DFT results

At the SevenNet-0 (machine-learned potential) level, Ti2NF2Cl [Pmmm, orthorhombic] shows an energy of formation of -2.31 eV per atom.
At the AM05 level, Sr2TiSnO6 [P4/mmm, tetragonal] shows an energy of formation of -2.75 eV per atom.